Computed values

zinc-blende InAs (space group F-43m) by DFT-PBEsol (remark: the host's gap nearly or wholly closes in this functional) => stretching force constant between indium and each of its 4 nearest arsenic atoms 5.2 eV/Å²